1. reaction NiCp2* → Ni(cyclo[CCHCHCHCH])(Cp)* + H* on Ni(111): RPBE//rev-vdW-DF2 (remark: this method puts whole depositions too far uphill) reaction energy for separately adsorbed reactants and products -1.21 eV